Computed values

GaIn2Se4, 2D sheet
functional: PBE+D3(BJ)
density of electronic states g(E) within roughly 0.2 eV on either side of the Fermi level: 0.420 states/eV per atom